Calculated properties

Q: What does r²SCAN+rVV10 give for the reaction O-SiH(NMe2)2* + OH → O-SiH(NMe2)(OH)* + NMe2 (ligand's substitution by a radical; following O-H* + SiH(NMe2)3 → O-SiH(NMe2)2* + HNMe2; the grafted Si is bonded to one O of the surface) on (101) surface of α-cristobalite SiO₂ with 4.9 Q³ silanols per nm² (A_cell = 1.63 nm²) (remark: not checked against measurements)?
A: The reaction energy (from the separated reactants to the separated products) is -1.55 eV, the reaction energy (from the separated reactants to the separated products, at the best site found) is -1.64 eV, the reaction energy (from the separated reactants to the adsorbed products, before desorption) is -2.28 eV and the desorption energy of the gaseous product is 0.73 eV.

Task: estimate the optB88-vdW//rev-vdW-DF2 result for the reaction Al(N(CH3)2)I* → AlI* + N(CH3)2* on Al/Cu-terminated θ-CuAl2(101) (remark: this method puts whole depositions too far uphill).
Answer: reaction energy (each species adsorbed separately) 0.24 eV

Q: What does HSE06-D3(BJ)//r²SCAN+rVV10 give for the reaction O-H* + SiH3(NiPr2) → O-SiH3* + HNiPr2 (first ligand exchange) on GaN(0001), with OH on three in four of the top Ga atoms and H2O on the rest (1.05 nm² cell) (remark: not checked against measurements; other bonds change too; the polar slab has an unscreened field)?
A: The reaction energy (from the separated reactants to the separated products) is -0.63 eV, the reaction energy (from the separated reactants to the adsorbed products, before desorption) is -1.08 eV and the desorption energy of the gaseous product is 0.44 eV.

Task: estimate the r²SCAN+rVV10//rev-vdW-DF2 result for the reaction cyclo[C(CH3)CH2CH2CHCH]* → MeCpH* + H* on Hf/N-terminated HfN(100) (MeCpH: 1-methylcyclopentadiene) (remark: not checked against measurements).
Answer: reaction energy (each species adsorbed separately) -0.22 eV

Task: estimate the optB88-vdW//rev-vdW-DF2 result for the reaction CO2* → CO* + O* on Si-terminated tetragonal MoSi2(112) precovered with 12.1 O per nm² (1.24 nm² cell) (remark: not checked against measurements; the surface itself rearranges; the layer rearranges into a higher form than its reference, and a lower one may exist; the layer has a lower arrangement that the search missed; may include a further rebuilding of the surface).
Answer: reaction energy (each species adsorbed separately) -0.46 eV

Task: estimate the HSE06-D3(BJ)//r²SCAN+rVV10 result for the ligand transfer F* + AlCl(CH3)2 → CH3* + AlFCl(CH3), which hands CH3 to a top Al atom (originally bonded to 6 F; already with 2 CH3 in place of as many F) on 6-coordinate surface site on α-AlF₃(01-12) (1.92 nm² slab cell) (remark: not checked against measurements; other bonds change too).
Answer: reaction energy (from the separated reactants to the separated products) 0.72 eV, reaction energy (from the separated reactants to the adsorbed products, before desorption) -1.55 eV and desorption energy of the gaseous product 2.27 eV

Task: estimate the r²SCAN+rVV10//rev-vdW-DF2 result for the reaction AlCpCl2* → AlCl2* + (Cp)* on Al/Cu-terminated η2-CuAl(001) (axes b < c < a) (remark: this method puts whole depositions too far uphill).
Answer: reaction energy (each species adsorbed separately) 0.17 eV

Q: What does HSE06-D3(BJ)//r²SCAN+rVV10 with a CCSD(T) cluster correction give for the reaction Cl(g) + H* → HCl(g) (abstraction by a radical) at a surface C atom on H-covered (110) surface of diamond (in-plane supercell area 1.07 nm²) (remark: not checked against measurements)?
A: The reaction energy (from the separated reactants to the separated products) is -0.10 eV.

Task: estimate the HSE06-D3(BJ)//r²SCAN+rVV10 result for the reaction O-H* + O-Sn(OH)3* → (O)2Sn(OH)2* + H2O (condensation; following O-H* + SnCl4 → O-SnCl3* + HCl and then O-SnCl3* + H2O → O-SnCl2(OH)* + HCl and then O-SnCl2(OH)* + H2O → O-SnCl(OH)2* + HCl and then O-SnCl(OH)2* + H2O → O-Sn(OH)3* + HCl; the grafted Sn is bonded to one O and two OH of the surface) on hydroxylated α-phase Al₂O₃(0001) at 15.3 bridging OH per nm² (A_cell = 1.37 nm²) (remark: not checked against measurements).
Answer: reaction energy (to the separated products) 1.41 eV, reaction energy (to the separated products, at the best site found) 1.03 eV, reaction energy (to the adsorbed products, before desorption) 0.41 eV and desorption energy of the gaseous product 1.00 eV

Task: estimate the optB88-vdW//rev-vdW-DF2 result for the reaction Rh(cyclo[CCH2CH2CHCHCH2CH2CH])(Cp)* → Rh(Cp)* + cyclo[CCH2CH2CHCHCH2CH2CH]* on Rh(100) (remark: this method puts whole depositions too far uphill; an adsorbate's ring lies on the surface, and has nearly left its metal).
Answer: reaction energy (each species adsorbed separately) -0.04 eV

Task: estimate the RPBE//rev-vdW-DF2 result for the surface reaction ZrHI₃* → ZrI₃* + H* on aluminum-terminated D023-ZrAl₃(110) (remark: this method puts whole depositions too far uphill).
Answer: reaction energy (each species adsorbed separately) 0.37 eV

Task: estimate the optB88-vdW//rev-vdW-DF2 result for the reaction Ti(NH2)Cp2* → Ti(NH2)(Cp)* + (Cp)* on N/Ti-terminated TiN(100) (remark: this method puts whole depositions too far uphill).
Answer: reaction energy (each species adsorbed separately) -0.04 eV

Q: What does rev-vdW-DF2 give for the decomposition of adsorbed cyclo[CH₂CH₂CHCHCH] to adsorbed cyclopentadiene and an adsorbed hydrogen atom on the Si/Ti-terminated (0001) face of Ti₅Si₃ (remark: not checked against measurements; the program warned about an electronic state)?
A: The reaction energy (each species adsorbed separately) is -0.91 eV.

Q: What does RPBE//r²SCAN+rVV10 give for the reaction O-H* + Hf(NMe2)4 → O-Hf(NMe2)3* + HNMe2 (first ligand exchange) on wurtzite ZnO(0001) with a bridging hydroxyl coverage of 5.6 OH/nm² (in-plane supercell area 1.08 nm²) (remark: not checked against measurements; the polar slab has an unscreened field)?
A: The reaction energy (from the separated reactants to the separated products, at the best site found) is -0.70 eV.

Q: What does RPBE//rev-vdW-DF2 give for the reaction HCOOH* → COOH* + H* on Ru(0001) precovered with 1.3 (Cp) per nm² (1.59 nm² cell) (remark: not checked against measurements)?
A: The reaction energy (each species adsorbed separately) is -0.56 eV.

Task: estimate the RPBE//rev-vdW-DF2 result for the reaction Co(Me-amd)2* → Co(CH3NC(CH3)NCH2)(Me-amd)* + H* on Co/Si-terminated CoSi2(110) (Me-amd: N,N'-dimethylacetamidinate) (remark: this method puts whole depositions too far uphill).
Answer: reaction energy (each species adsorbed separately) -0.28 eV